Calculated properties

* elementary step RuO₃* → RuO₂* + O* on N-covered Ru(0001) with 5.9 preadsorbed N atoms per nm², 1.02 nm² cell: harmonic transition-state theory on RPBE//rev-vdW-DF2 log10(k1/s⁻¹), forward step, T = 200 °C 10.6, log10(k1/s⁻¹), forward step, T = 300 °C 11.0, log10(k1/s⁻¹), forward step, T = 400 °C 11.3, lg(k_rev/s⁻¹) at 300 °C, site-normalised, unit coverages 7.3
* elementary step MoCl₄* → MoCl₃* + Cl* on Cl-covered Mo(110) with 8.0 preadsorbed Cl atoms per nm², 1.12 nm² cell: harmonic transition-state theory on rev-vdW-DF2 (remark: this method missed its lab check on clean surfaces' barriers; the layer rearranges into a higher form than its reference, and a lower one may exist; an adsorbed state may be short-lived; the barrier may be far too high, as the path may not begin at the reactant's lowest pose; may be too fast, as any rise to the separated fragments isn't counted) log10(k1/s⁻¹), forward step, T = 200 °C 8.1, log10(k1/s⁻¹), forward step, T = 300 °C 8.9, log10(k1/s⁻¹), forward step, T = 400 °C 9.5
* the reaction C2H5* → C2H4* + H* on Ir(111): harmonic transition-state theory on optB88-vdW//rev-vdW-DF2 (remark: the same calculation in rev-vdW-DF2 missed its lab check on barriers) log10(k1/s⁻¹), forward step, T = 200 °C 8.0, log10(k1/s⁻¹), forward step, T = 300 °C 8.8, log10(k1/s⁻¹), forward step, T = 400 °C 9.4, lg(k_rev/s⁻¹) at 300 °C, site-normalised, unit coverages 6.3
* the reaction Rh(cod)* → Rh(cyclo[CH2CH2CHCHCH2CHCHCH])* + H* on Rh(111) precovered with 4.0 N per nm², 1.01 nm² cell, cod: 1,5-cyclooctadiene: harmonic transition-state theory on rev-vdW-DF2 (remark: this method missed its lab check on clean surfaces' barriers; the barrier may be too low, as DFT didn't follow the whole path) log10(k1/s⁻¹), forward step, T = 200 °C 3.0, log10(k1/s⁻¹), forward step, T = 300 °C 4.8, log10(k1/s⁻¹), forward step, T = 400 °C 6.0, lg(k_rev/s⁻¹) at 300 °C, site-normalised, unit coverages 8.3